Simulation summary

GeMoSi₂Ti₄ (Imm2) / GGA-PBEsol / DOS near E_F (about ±0.4 eV) 0.682 states/eV per atom
Co₄Si (I4/m), no spin / r²SCAN / DOS near E_F (about ±0.4 eV) 1.346 states/eV per atom / relative energy (reference: run with ferromagnetic initial moments) 198.2 meV per Co atom